Calculated properties

Calculations on the (010) surface plane of Ba2PdPH (P2_1/m, no. 11) (8.8 Å thick film) with DFT (PBEsol) yield a γ_surf of 0.62 J/m^2.
With r2SCAN-L, we obtain for AgTlS2 (C2/m, no. 12) a DOS near EF (about ±0.4 eV) of 0.449 states/eV per atom.
With r2SCAN+rVV10+SOC, we obtain for the (110) surface plane of Pt5Al (P4/mmm, no. 123) (9.8 Å thick film) an E_vac − EF of 5.40 eV.
With r2SCAN meta-GGA, we obtain for the (100) surface plane of NiAgZn4 (C2/m, no. 12) (4.3 Å thick film) an E_vac − EF of 3.77 eV.
With DFT (PBEsol), we obtain for the (110) surface plane of WRh (P4/mmm, no. 123) (11.6 Å thick film) an E_vac − EF of 4.64 eV.
Calculations on a vanadium atom occupying an Ag lattice site in orthorhombic AgCNS (site fraction 1/8) with DFT-LDA yield a total magnetization of the cell of 4 μB and a largest on-site spin moment of 3.215 μB.
With r2SCAN+rVV10, we obtain for a 2D slab of CoS2O6F2 (P-3, no. 147) (1-layer) an E_vac − E_CBM of 4.62 eV.
Calculations on Ga_Bi in Y2BiO2 (I4/mmm, no. 139) (site fraction 1/5) with r2SCAN meta-GGA yield a lattice constant a of 3.843 Å, a c-axis lattice parameter of 13.64 Å, an avg. dopant–NN distance (20 neighbors) of 3.746 Å and a volume change per atom of -0.219 %.
Calculations on the (100) surface plane of LiFeCl4 (I-4, no. 82) (11.1 Å thick film) with HSE03 yield a theoretical VBM–CBM gap of 2.97 eV.
Calculations on the (100) surface of Pt2CuGa (I4/mmm) (9.9 Å film) with DFT (PBEsol) yield a γ_surf of 1.92 J/m^2.
With DFT-LDA, we obtain for ε-FeSi-type NiSi a DOS near EF (about ±0.2 eV) of 0.330 states/eV per atom.
With HSE06 hybrid DFT, we obtain for V_Ga^0 (9-fold site) in Rh2Ga5 (P-1, no. 2) (calculated in a cell of 28 atoms) a DOS near EF (about ±0.4 eV) of 0.223 states/eV per atom.
With BEEF-vdW, we obtain for the (10-10) surface plane of Co5Ni (P-62m, no. 189) (7.4 Å thick film) a net spin moment of 1.56 μB per atom.
Calculations on a (110) thin film of PdCu4Zn5 (roughly 8 Å in thickness, outermost Zn sites occupied by Al) with WC yield an E_vac − EF of 4.70 eV.
With r2SCAN+rVV10, we obtain for YSiTe3 (P-31m) a hole effective mass (harmonic mean over directions) of 0.356 m_e.
Calculations on HfZr3Fe4Cu2 (P1, no. 1) with r2SCAN+rVV10 yield a DOS near EF (about ±0.4 eV) of 0.991 states/eV per atom and an excess enthalpy over a mechanical mixture of C2/c Zr2Fe2Cu and C2/c Hf2Fe2Cu of 0.782 meV/atom.